DFT results

1. CdZnS2 (R3m, rhombohedral), (11-20)-oriented surface, 8.0-Å-thick slab: LAK (remark: doubtful: it includes the strain energy of another functional's geometry) surface formation energy 0.47 J m-2
2. HfIrSi2 (Pmn21, orthorhombic), (100)-oriented surface, 6.1-Å-thick slab: PBE surface formation energy 1.45 J m-2
3. rock-salt MgS (Fm-3m), (110) surface, 9.2 Å film: PW91 (remark: doubtful: it includes the strain energy of another functional's geometry) surface formation energy 0.94 J m-2
4. Mo2AsP (Pmc21), (010) surface, 19.2 Å film: PBE surface formation energy 2.16 J m-2
5. In3NPAs (P3m1, trigonal), (11-20)-oriented surface, 8.0-Å-thick slab: r2SCAN+rVV10 (remark: doubtful: it includes the strain energy of another functional's geometry) surface formation energy 0.57 J m-2
6. beta-cobalt metal, (001)-oriented surface, 5.2-Å-thick slab: PBEsol surface formation energy 3.02 J m-2 [experiment: Co (Fm-3m): mean surface energy = 1.95 J/m² (solid at melting point)]
7. α-quartz germanium(IV) oxide, (0001)-oriented surface, 5.7-Å-thick slab: rigid-ion Morse (force field) surface formation energy 2.29 J m-2
8. SnS2 (stannic sulfide) (I-42d, tetragonal), (110)-oriented surface, 8.1-Å-thick slab: PBEsol surface formation energy 0.59 J m-2